* baddeleyite-type hafnium dioxide, Na_Hf center, M_tot = 2 μ_B at q = +1, M_tot = 1 μ_B at q = 0: HISS (remark: the same atoms are lower as another defect) configuration-coordinate difference ΔQ between the q = +1 and q = 0 equilibrium geometries 4.99 amu^½ Å, maximum atomic displacement between charge states +1 and 0 0.60 Å